Computed values

YPd2Ag3 (P6/mmm) by DFT (r2SCAN) -> EFG Vzz (Y) 10.5 ×10²¹ V/m², EFG asymmetry parameter η at the Y site 0.00, EFG Vzz (Pd) -4.99 ×10²¹ V/m², EFG asymmetry parameter η at the Pd site 0.00, modulus of the palladium nuclear quadrupole coupling e²Qq/h 79.7 MHz, frequency of the uppermost Pd NQR line 23.9 MHz
Na3Ag2SbO6 (C2/m) by DFT (r2SCAN) -> E above hull 35 meV/atom, atomization energy per atom 3.63 eV atom⁻¹, density ρ 5.53 g cm⁻³, SOC-corrected formation energy -1.244 eV atom⁻¹
MnZn6 (Fm-3m) by DFT (r2SCAN) -> incompressibility 83 GPa
RaGdCuSe3 (Cmcm) by r2SCAN+rVV10 -> net spin moment 0.00 μB per atom